Computed values

With SCAN+rVV10, we obtain for Al3VNb2 (space group C2/m, No. 12) (remark: doubtful: the cell and its end members may not have kept one structure) an energy of mixing from VAl and NbAl in the Cmmm structure of 4.577 meV/atom.